crystal; space group; system; measured; method; result
wurtzite AlAs; P63mc; Pb substituting for Al, 12.5% Pb; undoped AlAs (cubic, F-43m): band gap = 2.16 eV (indirect); SCAN; "calculated maximum bandgap in the neighbourhood of the Fermi energy 0.257 eV; calculated ε(lowest unoccupied) − ε(highest occupied) 0.000 eV"
Co5Cu; Cm; -; -; PBE; "density of states N(E) averaged over approximately E_F ± 0.4 eV 1.017 states/eV per atom; spin polarization P close to the Fermi level -66.17 %; maximum site-projected spin moment 1.642 μ_B"